Simulation summary

Task: estimate the CCSD(T)//ωB97X-D3(BJ) result for the gas-phase dissociative electron attachment e⁻ + AlCl3(NCMe) → AlCl3⁻ + MeCN (NCMe: acetonitrile) (remark: not checked against measurements).
Answer: thermochemical threshold energy at 0 K -0.10 eV

Task: estimate the RPBE//r2SCAN+rVV10 result for the etch step (*Ge)2(*GeCl)SiCl + Cl(g) → (*Ge)2SiCl2 + *GeCl• (Cl• breaking the Si-Ge dimer bond, from the Si side; Ge in place of three of the site's Si neighbours) on Si(100) 2×1 with both atoms of every dimer bearing one Cl (A = 1.18 nm² per surface cell) (remark: not checked against measurements; other bonds change too; without the halogen atom's spin-orbit coupling).
Answer: reaction energy (from the separated reactants to the product) -0.89 eV

Q: What does DFT-r2SCAN give for V<sub>O</sub>–N<sub>O</sub> in magnesium oxide in Fm-3m, No. 225 (net charge -1 e) (remark: such values missed their lab check, which had only other elements; the frozen core may make Mg's shifts 10 to 20% too large)?
A: The initial-state Mg 2p binding-energy shift from the perfect crystal (mean over 2 atoms 1.5 Å from the defect's centre) is -0.91 eV, the initial-state Mg 2p binding-energy shift from the perfect crystal (mean over 2 atoms 2.5 Å from the defect's centre) is -0.88 eV, the initial-state Mg 2p binding-energy shift from the perfect crystal (mean over 2 atoms 2.6 Å from the defect's centre) is -0.33 eV, the initial-state Mg 2p binding-energy shift from the perfect crystal (mean over 2 atoms 3.3 Å from the defect's centre, the lower in value of 2 sorts there) is -0.85 eV and the initial-state Mg 2p binding-energy shift from the perfect crystal (mean over 2 atoms 3.3 Å from the defect's centre, the higher in value of 2 sorts there) is -0.34 eV.

Task: estimate the ωB97M-V//ωB97X-D3(BJ) result for bond cleavage in gaseous TaOBr⁻ yielding TaBr⁻ and a neutral O atom (remark: not checked against measurements).
Answer: dissociation energy at 0 K 8.41 eV

Task: estimate the transition-state theory with Eckart tunneling on ωB97M-V//ωB97X-D3(BJ) result for the gas-phase reaction Hf(MeCp)2(CH3)2 + Si(NH2)4 → Hf(NHSi(NH2)3)(MeCp)(CH3)2 + MeCpH (second reactant: a molecular model of an amino group; surface modeled: silicon nitride; MeCpH: 1-methylcyclopentadiene) (remark: not checked against measurements; another of the model's groups binds in the highest saddle, which may lie too low).
Answer: log10 of the reaction probability per collision (100 °C, high-pressure limit) -19.7, log10 of the reaction probability per collision (200 °C, high-pressure limit) -17.1, log10 of the reaction probability per collision (300 °C, high-pressure limit) -15.4 and log10 of the reaction probability per collision (400 °C, high-pressure limit) -14.1

Q: What does TASK give for an O-vacancy defect with NH added, near the a-Al<sub>2</sub>O<sub>3</sub>/a-InGaZnO<sub>4</sub> heterointerface (in the amorphous InGaZnO<sub>4</sub>, 2.4 Å away from interface 1) (remark: one site in one model; shallow levels aren't counted)?
A: The stable charge with the Fermi level at the VBM of amorphous InGaZnO4 is 2 e and the stable charge with the Fermi level at the CBM of amorphous InGaZnO4 is 0.00 e.

Q: What does DFT-HSE06 give for O at an interstitial site in amorphous In-Zn oxide (In:Zn = 1:1 at. ratio) (at a site where it rests at charge 0 as a peroxide ion, with O bonded to Zn at 2.04 Å, In at 2.19 Å, In at 2.21 Å, and O bonded to Zn at 2.16 Å, In at 2.23 Å, Fermi level at the conduction band minimum, against ½O2) (remark: a learned potential made the glass; not checked against measurements, and a related check on crystals missed; a single hole may be bound too weakly; one site in one model)?
A: The formation energy (charge -1) is 0.38 eV.

Task: estimate the r2SCAN+rVV10 result for rocksalt MgO with 4 Mg replaced by Be in a supercell of 16 formula units (one quasi-random atomic arrangement, (001) film strained +2% along both in-plane directions, symmetry P1, pseudo-cubic axes ordered a ≤ b) (remark: not checked against measurements; includes local shifts around the defects).
Answer: mean polar displacement of Mg along a 0.057 Å, mean polar displacement of Mg along b 0.060 Å, mean polar displacement of Mg along c 0.064 Å and ionic polarization from formal charges 53.3 μC/cm²

Q: What does ωB97X-D3(BJ) give for gaseous GeCl3(OPh)⁺ (doublet, cation of: trichloro(phenoxy)germane)?
A: The zero-point energy is 2.718 eV.

Q: What does DFT (LDA) give for h-BN-like GaN with 8.33% Gd substitution on the cation sublattice, layers constrained to be planar (σ = 0, single SQS configuration, Ga<sub>44</sub>Gd<sub>4</sub>N<sub>48</sub>) (remark: not checked against measurements)?
A: The energy relative to the wurtzite phase is 413.0 meV per formula unit.

Q: What does PBEsol (partly with r2SCAN force constants) + T-matrix and Boltzmann transport give for a F<sub>i</sub> center in wurtzite beryllium oxide in P6<sub>3</sub>mc, No. 186 (charge state -1, free-carrier scattering neglected, defect concentration 1 × 10²⁰ cm⁻³, T = 300 K, RTA) (remark: the same calculation in r2SCAN missed its lab check on dopants that give free carriers; the defect's scattering is probably a little low)?
A: The phonon frequency (below which 50% of the heat is carried) is 6.0 THz and the phonon mean free path (below which 50% of the heat is carried) is 74 nm.

Task: estimate the rev-vdW-DF2 result for CN on CH/Ru(0001) at a precoverage of 7.9 CH/nm² (lateral cell area: 1.02 nm²) (remark: the layer has a lower arrangement that the search missed).
Answer: net Bader charge on the adsorbate -0.71 e, work function change on adsorption 0.17 eV and highest harmonic wavenumber of the adsorbate 1678 cm-1

Q: What does transition-state theory on HSE06-D3(BJ)//r2SCAN+rVV10 give for the reaction MoF6 → MoF5* + F* on fluorine-functionalized amorphous Al<sub>2</sub>O<sub>3</sub> at a coverage of 7.2 F/nm² (10 Pa gas pressure, 1.11 nm² cell) (remark: r2SCAN+rVV10 missed its lab check on sticking probabilities; a lower, reacted state exists; includes a rearrangement of the surface; one patch of a glass that a learned potential made; the product can fall back, so it assumes a further step that takes 1 s; the slab has a lower form)?
A: The log10 of the net rate per site in s⁻¹, ignoring competing reactions (150 °C) is 1.9, the log10 of the net rate per site in s⁻¹, ignoring competing reactions (250 °C) is 1.8, the log10 of the net rate per site in s⁻¹, ignoring competing reactions (350 °C) is 1.7 and the log10 of the net rate per site in s⁻¹, ignoring competing reactions (450 °C) is 1.1.

Task: estimate the harmonic transition-state theory on r2SCAN+rVV10//rev-vdW-DF2 result for *CH<sub>3</sub>N(C)CH<sub>2</sub>CH<sub>2</sub>N(CH)CH<sub>3</sub> → *CH<sub>3</sub>N(C)CH<sub>2</sub>CH<sub>2</sub>N(C)CH<sub>3</sub> + *H on the Al/Co-terminated CoAl(110) facet (remark: the same calculation in rev-vdW-DF2 missed its lab check on barriers; no saddle was found on the path; the slab's lower magnetic state isn't used).
Answer: log10 of the backward rate constant in s⁻¹ (300 °C, per site at unit coverages) 2.1

Task: estimate the r2SCAN+rVV10 + harmonic transition-state theory on rescaled r2SCAN geometries and vibrations result for diffusion of interstitial chlorine in OsAl in Pm-3m, No. 221 (at 1 bar Cl<sub>2</sub>, assuming a dilute solution and no compound formation) (remark: not checked against measurements; the small cell strains the saddle, raising its energy; the barrier differs much at the rougher settings that chose the path).
Answer: log10 of the permeability in atoms/(m s) (100 °C) -75.9, log10 of the permeability in atoms/(m s) (400 °C) -34.2 and log10 of the permeability in atoms/(m s) (800 °C) -14.8

Task: estimate the ωB97M-V//ωB97X-D3(BJ) result for gaseous Ru(PhEt)⁺ (doublet, cation of: (ethylbenzene)ruthenium).
Answer: electronic energy of the quartet relative to the doublet 0.38 eV

Task: estimate the ωB97M-V//ωB97X-D3(BJ) result for the gas-phase ligand exchange Hf(N(CH3)2)4 + AlH3 → HfH(N(CH3)2)3 + AlH2(N(CH3)2) (remark: not checked against measurements).
Answer: reaction enthalpy at 298 K -6.5 kJ/mol, Gibbs energy of reaction at 100 °C and 1 bar -10.3 kJ/mol, Gibbs energy of reaction at 200 °C and 1 bar -12.8 kJ/mol, Gibbs energy of reaction at 300 °C and 1 bar -15.5 kJ/mol and Gibbs energy of reaction at 400 °C and 1 bar -18.4 kJ/mol

Q: What does DFT (LDA) give for antipolar orthorhombic (Pbca) Hf0.5Zr0.5O2 with Ce on 9.38% of the cation sites (stress-free, one quasi-random Zr15Hf14Ce3O64 cell) (remark: not checked against measurements)?
A: The energy relative to the polar Pca21 phase is -9.8 meV per formula unit.

Q: What does DFT-r2SCAN give for the Σ5 (310)[001] symmetric tilt grain boundary in fcc Cu (pulled perpendicular to the grain boundary at fixed cross-section and 0 K, 40-site bicrystal cell, 3.6 Å across at minimum, grains 12 Å thick, energy cutoff of 450 eV)?
A: The mean lateral stress (at the highest normal stress, tension positive) is 12.2 GPa and the shear stress on the boundary plane (at the highest normal stress) is 0.0 GPa.

Task: estimate the PBEsol on rescaled r2SCAN geometries result for a suspended (110)-oriented film, 0.68 nm in thickness, of tungsten disilicide in I4/mmm, No. 139 (3 monolayers) (remark: this method missed its lab check on elements' work functions).
Answer: work function 4.37 eV

Q: What does DFT-PBEsol give for wurtzite-type Zn<sub>0.67</sub>Mg<sub>0.33</sub>O with calcium substituted on 4.17% of the cation sites (σ = 0, single SQS configuration, Zn<sub>30</sub>Mg<sub>16</sub>Ca<sub>2</sub>O<sub>48</sub>) (remark: not checked against measurements)?
A: The static permittivity perpendicular to c (at fixed strain) is 7.92 and the static permittivity along c (at fixed strain) is 9.11.

Task: estimate the DD-PBE0 on HSE06 geometries result for a Si<sub>Hf</sub> center in hafnon (hafnium silicate) (charge +1, spin 1/2, about C1 symmetry, nucleus: Hf with 8 O at 2.06 to 2.52 Å, 2.15 Å from the atom with the most spin) (remark: a lower, rearranged state exists).
Answer: net spin on the atom (in its Voronoi cell) -0.010 electrons

Task: estimate the ωB97M-V//ωB97X-D3(BJ) result for the reactant complex of the gas-phase protolysis MoCl5 + HCOOH → Mo(HCOO)Cl4 + HCl (doublet) (remark: not checked against measurements).
Answer: enthalpy at 298 K relative to the separated reactants -70.9 kJ/mol

Q: What does r2SCAN (VASP) give for Ru on Al's site at the antiphase boundary on (111) in Al3Sc in Pm-3m (with a shift of 1/2[1-10])?
A: The relaxation volume (far from the fault) is -3.0 Å³.

Q: What does RPBE//rev-vdW-DF2 give for the decomposition of *CNH to *NH and *C over γ-TiAl(110) with Al termination?
A: The activation barrier from the adsorbed reactant is 0.75 eV.

Q: What does PBEsol on rescaled r2SCAN geometries give for P trapped at a vacancy of Si in NiSi in Pnma (remark: not checked against measurements)?
A: The log10 of the vacancies per host atom needed to trap half of the P (100 °C) is -61.6, the log10 of the vacancies per host atom needed to trap half of the P (400 °C) is -34.3 and the log10 of the vacancies per host atom needed to trap half of the P (800 °C) is -21.7.

Q: What does ωB97M-V//r2SCAN+rVV10 give for the reaction O-H* + SiMe3Cl → O-SiMe3* + HCl (SiMe3Cl = chlorotrimethylsilane) on a-HfO<sub>2</sub> slab with 6.7 surface OH per nm² (slab cell with a surface area of 1.19 nm²) (remark: not checked against measurements; one patch of a glass that a learned potential made)?
A: The reaction energy (from the separated reactants to the separated products) is -0.25 eV.

Q: What does r2SCAN+rVV10 give for a top Ga atom (originally bonded to 3 O) carrying 3 Cl and 2 CO (the surface has 3 H on its O atoms) on clean (010)-oriented β-Ga<sub>2</sub>O<sub>3</sub> slab (A = 1.37 nm² per surface cell) (remark: a state may be metastable; the surface is metastable, as it has a lower form)?
A: The Bader charge of the Ga atom is 1.79 e, the total Bader charge of the ligands is -1.75 e, the outward displacement of the Ga atom is 2.25 Å, the length of the Ga atom's shortest bond to the surface is 1.85 Å and the number of the Ga atom's remaining bonds to the surface is 1.

Task: estimate the PBEsol on HSE06 geometries result for N on O's site next to a vacancy of In in InGaZnO4 in P2/m (Ga and Zn ordered in rows, charge 0, spin 1, on the In site with 6 O at a mean 2.19 Å and the O site with 1 Ga and 3 In at a mean 2.15 Å, about C1 symmetry, nucleus: Zn with 4 O at 1.94 to 2.19 Å and 1 N at 2.13 Å, 2.13 Å from the atom with the most spin) (remark: the isotropic part lacks core polarization).
Answer: isotropic ⁶⁷Zn hyperfine coupling a 28.6 MHz and axial ⁶⁷Zn hyperfine coupling b (A∥ = a + 2b) 3.45 MHz

Q: What does r2SCAN-D4//ωB97X-D3(BJ) give for the gas-phase dissociative ionization e⁻ + RuMe → Ru + CH3⁺ + 2 e⁻ (remark: not checked against measurements; an atom's spin-orbit lowering may be too small)?
A: The thermochemical threshold energy at 0 K is 12.38 eV.

Q: What does HSE06-D3(BJ) on r2SCAN+rVV10 geometries give for a parallel bilayer of GaS on H-MoTe2 sliding from AbA BccB to AbA CaaC stacking (atomic planes listed from the bottom, A/B/C for anions, layers strained to share one in-plane unit cell) (remark: not checked against measurements)?
A: The change in the electrostatic potential step (vacuum above minus below) is 46.3 mV and the switchable 2D polarization (half the magnitude of the change in the vertical dipole per area) is 0.205 pC/m.

Task: estimate the harmonic transition-state theory on optB88-vdW//rev-vdW-DF2 result for decomposition of adsorbed CH<sub>3</sub>CH(CH<sub>3</sub>)NCH(O)CHNCH(CH<sub>3</sub>)CH<sub>3</sub> to adsorbed CH<sub>3</sub>CH(CH<sub>3</sub>)NCHCHO and adsorbed CH<sub>3</sub>CH(CH<sub>3</sub>)N on the Ni(111) surface (remark: the same calculation in rev-vdW-DF2 missed its lab check on barriers).
Answer: log10 of the forward rate constant in s⁻¹ (200 °C) 7.5, log10 of the forward rate constant in s⁻¹ (300 °C) 8.6, log10 of the forward rate constant in s⁻¹ (400 °C) 9.3 and log10 of the backward rate constant in s⁻¹ (300 °C, per site at unit coverages) -2.4